Calculated properties

Calculations on the gas-phase protolysis TaH2Cp2I + HI → TaHCp2I2 + H2 with PBE0-D3(BJ)//ωB97X-D3(BJ) (remark: the same calculation in ωB97M-V missed its lab check on transition metals' reaction enthalpies) yield a reaction enthalpy at 298 K of -71.6 kJ/mol.
Calculations on the insertion reaction Si(CH₃)₄ + SiCl₂ → CH₃Si(CH₃)₂SiCl₂CH₃ in the gas phase with PBE0-D3(BJ)//ωB97X-D3(BJ) yield a reaction enthalpy at 298 K of -171.4 kJ/mol.